crystal & case & functional & remark & isotropic component of the tin-119 hyperfine tensor [MHz] & anisotropic ¹¹⁹Sn hyperfine coupling constant b (A∥ = a + 2b) [MHz] \\
\hline
cassiterite (tin dioxide) & point defect Ca$_{Sn}$, charge -1, spin 1/2, about Cs symmetry, nucleus: Sn with 6 O at 2.05 to 2.07 Å, 4.72 Å from the atom with the most spin, mean of 2 alike & DFT-HSE06 & the isotropic part lacks core polarization & 16.0 & -0.97 \\